Computed values

| compound | space group | system | functional | result |
|---|---|---|---|---|
| aluminum arsenide | - | Be_Al-C_As associate | HSE | magnetic moment (q = -1) 1 Bohr magnetons; magnetic moment (q = -2) 0 Bohr magnetons |
| monoclinic gallium(III) oxide | - | Cl_O-Ti_Ga associate | HSE | magnetic moment (q = +2) 0 Bohr magnetons; magnetic moment (q = +1) 1 Bohr magnetons |
| IGZO | P2/m | F_O defect, atomically ordered alloy | HSE | magnetic moment (q = +1) 0 Bohr magnetons |
| hexagonal lanthana | - | Y_La-V_O associate | HSE | magnetic moment (q = +2) 0 Bohr magnetons; magnetic moment (q = +1) 1 Bohr magnetons; magnetic moment (q = 0) 0 Bohr magnetons; magnetic moment (q = -2) 0 Bohr magnetons |